Simulation summary

Within r2SCAN+rVV10, the reaction O-H* + Ru(EtCp)(NC4H4) → O-Ru(NC4H4)* + EtCpH (Ru(EtCp)(NC4H4) = (ethylcyclopentadienyl)(pyrrolyl)ruthenium) on a-Ta₂O₅ with an OH site density of 4.7 sites/nm² (1.27 nm² surface unit cell) (remark: not checked against measurements; one patch of a glass that a learned potential made; the slab has a lower form) is found to have a reaction energy to the adsorbed products, relative to the separated reactants of -0.45 eV, an overall energy change of reaction from isolated reactants to isolated products of 1.14 eV and a desorption energy of the gaseous by-product of 1.59 eV.

The reaction O-H* + HfCp(NMe2)3 → O-Hf(C5H5)(NMe2)2* + HNMe2 (HfCp(NMe2)3 = (cyclopentadienyl)tris(dimethylamido)hafnium) at a full inhibitor layer of benzotriazole (bound by benzotriazole + OH* → C6H4N3* + H2O; 2.1 per nm²), less one molecule per cell, on amorphous SiO2 with 4.1 OH per nm² (1.45 nm² cell) was studied in HSE06-D3(BJ)//r2SCAN+rVV10 (remark: not checked against measurements; one patch of a glass that a learned potential made; the reference layer relaxed to a lower form; the slab has a lower form), where its reaction energy to the adsorbed products, relative to the separated reactants equals -1.61 eV and its overall energy change of reaction from isolated reactants to isolated products equals -1.46 eV.

Me-amd* + BH₂* formation from BH₂N(C(CH₃)(NCH₃))(CH₃)* on a (101̄1)-oriented Ru surface (Me-amd: N,N'-dimethylacetamidinate) was studied in r2SCAN+rVV10//rev-vdW-DF2 (remark: not checked against measurements), where its reaction energy relative to isolated adsorbed species, without coadsorbate interactions equals -0.13 eV.

the reaction Ir(C2H4)2(acac)* + O* → Ir(CH3C(O)CC(CH3)O)(C2H4)2* + OH* on Ir(111) (acac: acetylacetonate) was studied in RPBE//rev-vdW-DF2 (remark: this method puts whole depositions too far uphill), where its reaction energy relative to isolated adsorbed species, without coadsorbate interactions equals -0.29 eV.